Calculated properties

PBE0-D3(BJ) predicts that gaseous [Zn(nPr)2]2 has a d_Zn-C (central atom-ligand bond) of 1.947 Å, a central Zn atomic charge from intrinsic atomic orbitals of 1.13 e, an atoms-in-molecules (AIM) charge of the central Zn atom of 0.78 e and a d(M···M), M = central atom of 3.104 Å.
rev-vdW-DF2 predicts that the reaction NO* → N* + O* on N-terminated ε-TaN(10-11) (remark: this method missed its lab check) has a barrier height from the adsorbed reactant to the transition state of 0.24 eV.
r²SCAN + SOC + Boltzmann transport with a constant mean free path gives PbAu₂P₂ [Cmcm, No. 63] (r²SCAN meta-GGA geometry, axes labelled b, c, a from longest to shortest) (remark: the same calculation in r2SCAN missed its lab check) a Hall carrier density at 295 K from the absolute value of the average Hall coefficient of 6.03 ×10²² cm⁻³ and a Hall mobility at 295 K normalized to a 1 nm mean free path of 0.555 cm² V⁻¹ s⁻¹.
ωB97M-V/SMD//B3LYP-D4 predicts that the Si–C cleavage reaction Si(OH)₃–CH₃ + H2O in aqueous solution (ethylenediamine-assisted, cluster model of low-k OSG) (3 added explicit waters, c(etchant) = 1 mol/L, along the associative path) (remark: this method missed its lab check) has a ΔG‡(25 °C, largest rise from reactants or any earlier minimum) of 153.5 kJ/mol, a lg(k/s⁻¹) per bond from Eyring theory at 25 °C and c(etchant) = 1 mol/L of -14.1 and an Eyring log(k2/M⁻¹ s⁻¹) per bond at 25 °C and infinite dilution of -14.1.
PBEsol gives the hop of a single Pt impurity into an adjacent Rh vacancy in Rh [Fm3̄m, No. 225] (2.69 Å hop along (0, 0.5, 0.5) in fractional coordinates) (remark: not checked against measurements) an energy barrier Eb of 1.83 eV.
r²SCAN predicts that a Zn atom (bonded to 4 O; 3.18 Å from the defect) at interstitial H (charge -1; as a hydroxyl; nearest metals In at 2.5 Å, In at 2.6 Å, Zn at 2.6 Å, Zn at 2.7 Å and In at 2.9 Å) in amorphous In-Ga-Zn-O (In:Ga:Zn = 5:1:6) (remark: such values missed their lab check; a learned potential made the glass; it may ionize in a larger cell; metals trap two of the electrons, and in HSE06 such forms are almost never as stable as charge +1; includes a lasting rearrangement of the glass; the sign means little, as η is near 1) has a nuclear quadrupole coupling constant C_Q of ⁶⁷Zn of -27.3 MHz and a η (EFG) of 0.96.
r²SCAN predicts that an O atom (bonded to 2 In and 1 Zn; 3.39 Å from the defect) at an O vacancy (charge 0; the missing O was bonded to 2 In and 1 Ga; nearest metals In at 1.7 Å, Ga at 1.7 Å, In at 1.8 Å, Zn at 3.4 Å and In at 3.8 Å) in underdense amorphous InGaZnO₄ of density 4.75 g/cm³ (remark: not checked against measurements; a learned potential made the glass; with the core hole its sign may differ) has an O 1s binding energy shift in the initial-state approximation, relative to the O mean in the pristine film of -0.07 eV and an O 1s binding energy shift without final-state effects, relative to the same atom in the absence of the defect of -0.13 eV.
HSE06 predicts that interstitial Ru in ZrO2 [Pca21] (remark: this charge state isn't settled) has a shortest Ru–O bond length, q = +5 of 1.90 Å, a shortest Ru–O bond length, q = +4 of 1.90 Å, a shortest Ru–O bond length, q = +3 of 1.95 Å, a shortest Ru–O bond length, q = +2 of 2.03 Å, a shortest Ru–O bond length, q = 0 of 2.02 Å and a shortest Ru–O bond length, q = -2 of 2.01 Å.
dielectric-dependent range-separated hybrid r²SCAN gives Zr_Mo in free-standing monolayer 2H-MoS₂ (remark: such values missed their lab check) a charge-state transition level (0/+) referenced to the VBM of 0.26 eV, a charge-state transition level (0/+) under the CBM of 2.49 eV, a (+1/0) transition level referenced to vacuum of -6.40 eV, a charge-state transition level (−/0) referenced to the VBM of 1.16 eV, a charge-state transition level (−/0) under the CBM of 1.60 eV and a (0/-1) transition level referenced to vacuum of -5.50 eV.
transition-state theory on HSE06-D3(BJ)//r²SCAN+rVV10 gives MoCl5 adsorbed on a full inhibitor layer of CF3COOH (bound by CF3COOH + OH* → C2O2F3* + H2O; 3.4 per nm²), less one molecule per cell, on amorphous SiO₂ with 4.1 OH/nm² (1.45 nm² periodic slab, gas held at 10 Pa) (remark: not checked against measurements; one patch of a glass that a learned potential made; the slab has a lower form; with estimated vibrations) a log10 θeq of the intact molecule at 400 °C, neglecting reactions of -7.7.
HSE06 ΔSCF on r²SCAN+rVV10 geometries predicts that an Al atom (bonded to 3 C, and to O of the surface) of intact adsorbed AlEt3 on hydroxylated α-Al₂O₃(0001) slab carrying 15.3 bridging OH groups per square nanometer of surface (surface coverage 0.73 nm⁻²) (remark: its lab check passed, but had no case like this) has an Al 2p3/2 binding energy shift relative to the substrate peak of -0.85 eV.
scalar-relativistic r²SCAN gives a neutral Mo atom interacting with a neutral I atom in vacuum (lowest state identified, spin-unrestricted SCF) a net unpaired electron count at an internuclear distance of 2.4 Å of 5.